r2SCAN predicts that GaHKP [No. 156] has a nearest-neighbour bond length d(Ga–H) of 1.63 Å, a nearest-neighbour bond length d(Ga–P) of 2.39 Å and a nearest-neighbour bond length d(K–H) of 2.56 Å.

r2SCAN predicts that NbZn₅Zr₄ [No. 123] has a nearest-neighbour bond length d(Nb–Zn) of 2.77 Å and a nearest-neighbour bond length d(Zr–Zn) of 2.87 Å.

r2SCAN+rVV10 predicts that AcSe₄Tl₂Y [No. 10] has a nearest-neighbour bond length d(Y–Se) of 2.89 Å, a nearest-neighbour bond length d(Ac–Se) of 3.07 Å and a nearest-neighbour bond length d(Tl–Se) of 3.26 Å.

r2SCAN+rVV10 gives AuIn₅Se₈ [No. 111] a nearest-neighbour bond length d(In–Se) of 2.56 Å and a nearest-neighbour bond length d(Au–Se) of 2.61 Å.

r2SCAN gives Bi₂Na₃O₆Sc [No. 12] a nearest-neighbour bond length d(Sc–O) of 2.16 Å, a nearest-neighbour bond length d(Bi–O) of 2.38 Å and a nearest-neighbour bond length d(Na–O) of 2.41 Å.

r2SCAN gives AgCdF₆Rb₂ [No. 139] a nearest-neighbour bond length d(Ag–F) of 2.10 Å, a nearest-neighbour bond length d(Cd–F) of 2.15 Å and a nearest-neighbour bond length d(Rb–F) of 3.06 Å.

r2SCAN predicts that Y3Mg3Rh2Zn [P-62m] has a nearest-neighbour bond length d(Mg–Zn) of 2.73 Å, a nearest-neighbour bond length d(Mg–Rh) of 2.82 Å and a nearest-neighbour bond length d(Y–Rh) of 2.99 Å.

r2SCAN gives Mo₃Ta₄Ti₄ [No. 12] a nearest-neighbour bond length d(Ti–Mo) of 2.69 Å, a Ti–Ti nearest-neighbor distance of 2.69 Å and a nearest-neighbour bond length d(Ta–Mo) of 2.71 Å.